Task: estimate the rev-vdW-DF2 result for Rh(Me-amd)(CO) adsorbed on Si-terminated MnP-type RhSi(011) (axes b < a < c) precovered with 15.2 Si per nm² (1.58 nm² cell, Me-amd: N,N'-dimethylacetamidinate) (remark: the surface itself rearranges; an adsorbed state may be short-lived).
Answer: shortest bond from adsorbate Rh to surface Si 2.31 Å, shortest bond from adsorbate N to surface Si 1.81 Å, Rh-N bond length within the adsorbate 2.16 Å, longest C-N bond length within the adsorbate 1.47 Å, C-C bond length within the adsorbate 1.51 Å and Rh-C bond length within the adsorbate 1.93 Å